DFT results

We ran LAK ΔSCF on r²SCAN geometries on an In atom (with a share of the trapped electrons; neighbours O at 2.13, 2.19, 2.20 and 2.31 Å; nearest metal Zn at 2.52 Å; 3.7 Å from the defect) at an O vacancy holding one H (charge -1; as H on metal; the missing O was bonded to 1 In, 2 Ga and 1 Zn; nearest metals Ga at 1.8 Å, In at 2.5 Å, Ga at 2.5 Å, Zn at 2.7 Å and Zn at 2.9 Å) in low-density non-crystalline InGaZnO4 (mass density 5.53 g/cm³) (remark: not checked against measurements; a learned potential made the glass; it may ionize in a larger cell; metals trap two of the electrons, and in HSE06 such forms are almost never as stable as charge +1; includes a lasting rearrangement of the glass; without the cell's charged background, about 0.2 eV higher per unit of positive charge) and found that its In 3d binding energy relative to the average for indium in the defect-free film is -1.24 eV.